First-principles data

N2* → 2 N* on NH-precovered Ir(211) (9.1 NH/nm²), simulation cell of 1.09 nm² in the surface plane; optB88-vdW//rev-vdW-DF2 (remark: the same calculation in rev-vdW-DF2 missed its lab check on clean surfaces' barriers; the layer rearranges into a higher form than its reference, and a lower one may exist; the barrier may be too high, as the path starts above the reactants' lowest state); activation barrier relative to the adsorbed reactant 2.68 eV
NH2 adsorbed on GaN(0001), with three Cl for every four top Ga atoms, coverage 0.95 per nm², intact; HSE06-D3//r2SCAN+rVV10 (remark: not checked against measurements; distant slab atoms move, so it may depend on the cell's size; the slab has an unscreened polarization field); Ead (negative values indicate attraction to the surface) -1.56 eV